BeCdSSe(11-20) slab [P3m1], 17.1 Å film | DFT (LDA) | electron affinity: 4.07 eV
Zr4RhGe [I422], Y substituting for Zr, 1 in 16 | DFT-HSE06 | substitution energy: 0.45 eV
HfZrTi2N4 [P4mm] | DFT-PBEsol | energy of formation: -1.87 eV/atom
Ca2PtPd3Al4 [P-4m2], neutral antisite Pt on the Pd sublattice (5-fold site), 30-atom cell | optB88-vdW | density of states within about 0.4 eV of the Fermi level: 0.484 states/eV per atom
Mg7In2 [P-31m], neutral O interstitial, 27-atom cell, In-rich | MS2 (remark: doubtful: it includes the strain energy of another functional's geometry) | defect formation energy: -4.63 eV
Th3Pt4 [R-3] | SCAN | density of states within about 0.4 eV of the Fermi level: 0.617 states/eV per atom
Rh6CuAl5(0 1 0) slab [Cmmm], 6.3 Å film | DFT-HSE06 | calculated band gap: 0.00 eV
Au2Ag2SnBi(1 0 0) slab [I4mm], 6.2 Å film | DFT-r2SCAN (remark: doubtful) | work function: 4.22 eV
BaPt4Si4, (100)-oriented slab, about 13 Å thick (on the ordered crystal's own axes) | DFT-r2SCAN | density of states within about 0.2 eV of the Fermi level: 0.323 states/eV per atom
In2GaAs2Sb [P-3m1] | DFT (LDA) | density of states within about 0.2 eV of the Fermi level: 0.473 states/eV per atom
BaCuCrTe3 [P21/m] | MS1 (remark: doubtful: it includes the strain energy of another functional's geometry) | energy of formation: -0.80 eV/atom
Mg4LaZn8 [C2/m], Li substitutional on Mg, 1 in 8 | DFT-r2SCAN | lattice constant a: 10.69 Å | lattice constant b: 9.318 Å | lattice constant c: 5.190 Å | mean distance from the doped site to its 14 nearest neighbours: 2.999 Å | change in volume per atom: -0.836 %